Calculations on vanadium dihydride (VH₂) (Fm3̄m, cubic) (in the unit cell of TiH₂) with r²SCAN yield a density of states within about 0.2 eV of the Fermi level of 0.388 states/eV per atom, a mean Fermi velocity of 3.599 10⁵ m/s, a spin polarisation near the Fermi level of 27.30 % and a largest spin moment on one atom of 1.647 μB.
With PBE, we obtain for ordered Ta₀.₅Nb₀.₅Co₃ (P6̄m2, hexagonal) ((0001) biaxial strain, ε = -2.4%) a density of states within about 0.2 eV of the Fermi level of 0.924 states/eV per atom.
Calculations on hcp elemental iron (+3.38% shear deformation between [11̄00] and [112̄0]) with LDA yield a density of states within about 0.2 eV of the Fermi level of 1.135 states/eV per atom, a mean Fermi velocity of 3.945 10⁵ m/s, an energy relative to the unstrained cell of 7.368 meV/atom and a shear stress of 7.286 GPa.
With PBE+D2, we obtain for GaBPSb (R3m, rhombohedral) a density of states within about 0.2 eV of the Fermi level of 0.319 states/eV per atom and a mean Fermi velocity of 10.14 10⁵ m/s.